Calculated properties

orthorhombic Pt₃Si, r²SCAN meta-GGA geometry, axes labelled b, a, c from longest to shortest by HSE06 + Boltzmann transport with a constant mean free path (remark: the same calculation in r2SCAN missed its lab check; a component's sign depends on the scattering that is assumed) → ordinary weak-field Hall coefficient at 295 K (negative if electron-like) (field along a) 5.86 ×10⁻¹⁰ m³/C, ordinary weak-field Hall coefficient at 295 K (negative if electron-like) (field along b) -4.52 ×10⁻¹⁰ m³/C, ordinary weak-field Hall coefficient at 295 K (negative if electron-like) (field along c) 9.90 ×10⁻¹⁰ m³/C, ordinary weak-field Hall coefficient at 295 K (negative if electron-like) (averaged over directions) 3.75 ×10⁻¹⁰ m³/C
PdTeI (P42/mmc), r2SCAN structure by r2SCAN + spin-orbit coupling + Boltzmann transport with a constant mean free path (remark: the same calculation in r2SCAN missed its lab check; without dispersion, so weakly bound layers or chains may lie too far apart; so anisotropic that a polycrystal's value can lie far from the mean; numerically unsure, as it hardly conducts in one direction) → ordinary weak-field Hall coefficient at 295 K (negative if electron-like) (field along a) -4.77 ×10⁻¹⁰ m³/C, ordinary weak-field Hall coefficient at 295 K (negative if electron-like) (field along c) -197 ×10⁻¹⁰ m³/C, ordinary weak-field Hall coefficient at 295 K (negative if electron-like) (averaged over directions) -69.0 ×10⁻¹⁰ m³/C
Pd5GaP (P4/mmm), r2SCAN structure by PBEsol + Boltzmann transport with a constant mean free path (remark: the same calculation in r2SCAN missed its lab check; the lattice has imaginary phonons at 295 K in one or more functionals; the mean Hall coefficient's sign depends on the scattering that is assumed) → ordinary weak-field Hall coefficient at 295 K (negative if electron-like) (field along a) -3.65 ×10⁻¹⁰ m³/C, ordinary weak-field Hall coefficient at 295 K (negative if electron-like) (field along c) -1.95 ×10⁻¹⁰ m³/C, ordinary weak-field Hall coefficient at 295 K (negative if electron-like) (averaged over directions) -3.08 ×10⁻¹⁰ m³/C
costibite cobalt sulfoantimonide, r2SCAN-relaxed structure, a < b < c by r2SCAN + Boltzmann transport with a constant relaxation time (remark: this method missed its lab check on Hall coefficients for a constant mean free path; its Fermi surface is small, so slight doping could change this greatly; it has a gap, or nearly one, in some functional, so may be no metal; a component's sign depends on the scattering that is assumed) → ordinary weak-field Hall coefficient at 295 K (negative if electron-like) (field along a) 63.8 ×10⁻¹⁰ m³/C, ordinary weak-field Hall coefficient at 295 K (negative if electron-like) (field along b) 363 ×10⁻¹⁰ m³/C, ordinary weak-field Hall coefficient at 295 K (negative if electron-like) (field along c) 291 ×10⁻¹⁰ m³/C, ordinary weak-field Hall coefficient at 295 K (negative if electron-like) (averaged over directions) 240 ×10⁻¹⁰ m³/C
FeSi-type rhodium monosilicide, relaxed using the r2SCAN functional by r2SCAN + spin-orbit coupling + Boltzmann transport with a constant relaxation time (remark: the same calculation in r2SCAN missed its lab check on Hall coefficients for a constant mean free path; the mean Hall coefficient's sign depends on the scattering that is assumed) → ordinary weak-field Hall coefficient at 295 K (negative if electron-like) -48.0 ×10⁻¹⁰ m³/C
BiAuCa (F4̄3m), relaxed using the r2SCAN functional by r2SCAN + spin-orbit coupling + Boltzmann transport with a constant mean free path (remark: the same calculation in r2SCAN missed its lab check; without dispersion, so weakly bound layers or chains may lie too far apart) → ordinary weak-field Hall coefficient at 295 K (negative if electron-like) -75.4 ×10⁻¹⁰ m³/C
CuHf₄P (P4/mcc), relaxed using the r2SCAN functional by PBEsol + Boltzmann transport with a constant mean free path (remark: the same calculation in r2SCAN missed its lab check) → ordinary weak-field Hall coefficient at 295 K (negative if electron-like) (field along a) 0.044 ×10⁻¹⁰ m³/C, ordinary weak-field Hall coefficient at 295 K (negative if electron-like) (field along c) 2.16 ×10⁻¹⁰ m³/C, ordinary weak-field Hall coefficient at 295 K (negative if electron-like) (averaged over directions) 0.748 ×10⁻¹⁰ m³/C
Mo₆LuS₈ (R3̄), relaxed using the r2SCAN functional by HSE06 + Boltzmann transport with a constant mean free path (remark: the same calculation in r2SCAN missed its lab check; so anisotropic that a polycrystal's value can lie far from the mean) → ordinary weak-field Hall coefficient at 295 K (negative if electron-like) (field along a) 12.8 ×10⁻¹⁰ m³/C, ordinary weak-field Hall coefficient at 295 K (negative if electron-like) (field along c) 21.6 ×10⁻¹⁰ m³/C, ordinary weak-field Hall coefficient at 295 K (negative if electron-like) (averaged over directions) 15.7 ×10⁻¹⁰ m³/C